NaTaO3 (sodium tantalate) (Pnma, no. 62) by r2SCAN -> calculated Eg^dir 2.710 eV; vs expt.: band gap = 4.0 eV (orthorhombic perovskite)
Mg3STe2 (P3m1, no. 156) by LDA+SOC -> calculated Eg^dir 1.184 eV